Simulation summary

Si0.5Ge0.5(100)-(2×1), one H per dimer atom, with 4.9 H per nm² then replaced by Br, surface unit cell of 1.23 nm² / RPBE//r²SCAN+rVV10 (remark: one random arrangement of the alloy; r2SCAN+rVV10 missed its lab check on level shifts) / vacuum potential energy step change from the unmodified surface, relative to the deep-slab potential: 0.79 eV
initially adsorbate-free (10-10) face of β-Si3N4 following replacement of nitrogen by oxygen (2 N out and 3 O in per event, 1.5 events/nm²), surface unit cell of 1.32 nm² / HSE06//r²SCAN+rVV10 (remark: a rebuilt layer, which a real surface needn't reach) / vacuum potential energy step change from the unmodified surface, relative to the deep-slab potential: -0.40 eV
Br-covered Si(100) at 1.7 Br atoms/nm², starting from the clean p(2×2) buckled-dimer surface, surface unit cell of 1.18 nm² / r²SCAN+rVV10 (remark: this method missed its lab check on level shifts) / vacuum potential energy step change from the unmodified surface, relative to the deep-slab potential: 0.20 eV
initially bare MgO(100), after adsorbing 0.7 HCl per nm², 1.41 nm² cell / rev-vdW-DF2//r²SCAN+rVV10 / vacuum potential energy step change from the unmodified surface, relative to the deep-slab potential: 0.85 eV
initially bare AlN(10-10), after adsorbing 3.2 HF per nm², 0.93 nm² cell / rev-vdW-DF2//r²SCAN+rVV10 / vacuum potential energy step change from the unmodified surface, relative to the deep-slab potential: 1.17 eV
structurally rearranged OH-functionalized amorphous InGaZnO4 surface following OH-to-Br ligand exchange at 5.2 nm⁻², surface unit cell of 1.16 nm² / r²SCAN+rVV10 (remark: a rebuilt layer, which a real surface needn't reach; one patch of a glass that a learned potential made) / vacuum potential energy step change from the unmodified surface, relative to the deep-slab potential: 0.98 eV
initially bare anatase TiO2(101), after replacing 7.8 O per nm² by S, surface unit cell of 1.16 nm² / HSE06//r²SCAN+rVV10 / vacuum potential energy step change from the unmodified surface, relative to the deep-slab potential: 0.90 eV
initially pristine α-Al2O3(0001) with HCl adsorbed at 2.9 nm⁻², surface unit cell of 1.37 nm² / rev-vdW-DF2//r²SCAN+rVV10 / vacuum potential energy step change from the unmodified surface, relative to the deep-slab potential: 1.92 eV
H-covered Ge(100) at 1.6 H atoms/nm², starting from the clean p(2×2) buckled-dimer surface, surface unit cell of 1.28 nm² / RPBE//r²SCAN+rVV10 (remark: r2SCAN+rVV10 missed its lab check on level shifts) / vacuum potential energy step change from the unmodified surface, relative to the deep-slab potential: 0.00 eV
amorphous HfO2 with an initial OH coverage of 6.7 nm⁻², after substitution of 6.7 OH/nm² by Br, surface unit cell of 1.20 nm² / rev-vdW-DF2//r²SCAN+rVV10 (remark: a rebuilt layer, which a real surface needn't reach; one patch of a glass that a learned potential made) / vacuum potential energy step change from the unmodified surface, relative to the deep-slab potential: 1.97 eV
hydroxylated β-Ga2O3(010) slab with initial terminal and bridging OH densities of 5.8 and 5.8 nm⁻², respectively, and Br in place of 0.7 OH per nm², surface unit cell of 1.37 nm² / r²SCAN+rVV10 / vacuum potential energy step change from the unmodified surface, relative to the deep-slab potential: 0.32 eV
hydroxylated α-cristobalite SiO2(101) (4.9 single silanols/nm²) after adsorption of 3.7 HF/nm², surface unit cell of 1.63 nm² / HSE06//r²SCAN+rVV10 / vacuum potential energy step change from the unmodified surface, relative to the deep-slab potential: 0.59 eV
4H-SiC(0001), with one H on each top Si atom, after replacing 1.0 H per nm² by F, surface unit cell of 0.98 nm² / rev-vdW-DF2//r²SCAN+rVV10 (remark: on the hexagonally stacked one of this polytype's two terraces; r2SCAN+rVV10 missed its lab check on level shifts) / vacuum potential energy step change from the unmodified surface, relative to the deep-slab potential: 0.18 eV
monolayer MoS2 with O_S substitutions at a density of 0.7 nm⁻², surface unit cell of 1.40 nm² / RPBE//r²SCAN+rVV10 / vacuum potential energy step change from the unmodified surface, relative to the deep-slab potential: 0.07 eV
F-substituted bixbyite In2O3(111) (initially bare, 1.7 O nm⁻² replaced, 2 F for each), surface unit cell of 1.78 nm² / rev-vdW-DF2//r²SCAN+rVV10 / vacuum potential energy step change from the unmodified surface, relative to the deep-slab potential: 0.43 eV
hydroxylated wurtzite ZnO(0001) carrying 5.6 μ-OH per nm², after 7.4 HF per nm² were adsorbed, surface unit cell of 1.08 nm² / r²SCAN+rVV10 (remark: a rebuilt layer, which a real surface needn't reach; the polar slab has an unscreened field) / vacuum potential energy step change from the unmodified surface, relative to the deep-slab potential: 1.84 eV